DFT results

According to RPBE//rev-vdW-DF2, the reaction Ru(cyclo[CCHCHCHCHCH])(chd)* → Ru(chd)* + cyclo[CCHCHCHCHCH]* on Ru/Si-terminated CsCl-type RuSi(110) (chd: 1,3-cyclohexadiene) has an activation barrier from the adsorbed reactant of 0.56 eV.

According to RPBE//r2SCAN+rVV10, the reaction PCl3(g) → PCl2* + Cl* (dissociative adsorption) at the two atoms of one dimer (bare Si and bare Si) on (2×1)-reconstructed Si(001) slab with the remaining surface sites capped by Cl atoms (simulation box cross-sectional area: 2.36 nm2) (remark: not checked against measurements) has an adsorption energy before reaction (negative if bound) of 0.41 eV and a reaction energy (from the separated reactants to the product) of -1.44 eV.

According to ωB97X-D3(BJ), gaseous BiBr2⁻ (triplet, anion of: bismuth dibromide) has a Bi-Br distance (center to ligand) of 2.821 Å and a Br-Bi-Br angle of 180 degrees.

At the transition-state theory on rev-vdW-DF2//r2SCAN+rVV10 level, the reaction HfCp(NMe2)3 → C11H22HfN3* + H* (by C-H scission; HfCp(NMe2)3 = (cyclopentadienyl)tris(dimethylamido)hafnium) at a full inhibitor layer of butanal (bound by butanal → C4H7O* + ½ H2; 3.8 per nm²), less one molecule per cell, on bare Ru(0001) (1.57 nm² cell, gas at 10 Pa) (remark: not checked against measurements; assumes that the H is carried off; with estimated vibrations) shows a log10 of the net rate per site in s⁻¹, ignoring competing reactions (150 °C) of -2.4, a log10 of the net rate per site in s⁻¹, ignoring competing reactions (250 °C) of -3.3 and a log10 of the net rate per site in s⁻¹, ignoring competing reactions (350 °C) of -3.8.

At the optB88-vdW//rev-vdW-DF2 level, the reaction Mo(N(CH3)2)3N* → Mo(N(CH3)2)3* + N* on Mo/N-terminated β-Mo2N(001) (remark: the same calculation in rev-vdW-DF2 missed its lab check; no saddle, as the path falls straight to the products) shows an energy of the proposed path's top above the adsorbed reactant of 0.85 eV.

At the r2SCAN ΔSCF on r2SCAN+rVV10 geometries level, a surface Ni atom (bonded to 4 Si, and to Cl of the adsorbate; 0.2 Å above the adsorbate-free surface's top heavy atom) beside reacted SiMe2Cl2 (split into C2H6ClSi (on Ni and Si) and Cl (on Si)) on pristine NiSi(010) in the Pnma setting with b as the smallest lattice parameter (areal coverage of 0.89 per square nanometer) (remark: its lab check passed, but had no case like this; the thin slab distorts; the surface is metastable, as it has a lower form; other products may be lower) shows a core-level Ni 2p3/2 binding-energy shift (relative to the substrate's own line) of -0.91 eV, an initial-state part of the Ni 2p3/2 shift (relative to the substrate's own line) of -0.91 eV and a final-state (screening) part of the Ni 2p3/2 shift (relative to the substrate's own line) of 0.00 eV.

At the r2SCAN+rVV10//rev-vdW-DF2 level, COOH adsorbed on Ir(211) (remark: the same calculation in rev-vdW-DF2 missed its lab check) shows a formation energy (against H2O(g), CH4(g) and H2(g)) of 0.66 eV.

At the HSE06 on r2SCAN geometries level, an In atom (bonded to 6 O; 3.30 Å from the defect) at an O vacancy holding two H (charge 0; as two H on metals; the missing O was bonded to 2 In and 2 Zn; nearest metals Zn at 1.9 Å, Zn at 2.3 Å, In at 2.4 Å, In at 2.6 Å and Zn at 2.7 Å) in amorphous In-Zn oxide (In:Zn = 1:3) (remark: such values missed their lab check, which had only other elements; a learned potential made the glass; includes a lasting rearrangement of the glass; the sign means little, as η is near 1) shows a quadrupole coupling C_Q of ¹¹⁵In of 126 MHz.